At the DFT (r2SCAN) level, Ag6V2O5(AsO4)2 (C2/c) shows a bulk modulus B of 80 GPa.

At the DFT (r2SCAN) level, LaCoRhGa2 (P21/m) shows a bulk modulus B of 96 GPa.

At the DFT (r2SCAN) level, SrCuSbOSe2 (No. 11) shows a bulk modulus B of 52 GPa.

At the DFT (r2SCAN) level, BaPtAuZn2 (No. 107) shows a bulk modulus B of 72 GPa.

According to DFT (r2SCAN), Ba3Pt2Au (No. 65) has a bulk modulus B of 46 GPa.

According to DFT (r2SCAN), NiPd3S4 (No. 84) has a bulk modulus B of 125 GPa.

According to DFT (r2SCAN), Zr12AgZn3 (P4/mmm) has a bulk modulus B of 98 GPa.

According to DFT (r2SCAN), PdAu3In3Sn3 (No. 156) has a bulk modulus B of 81 GPa.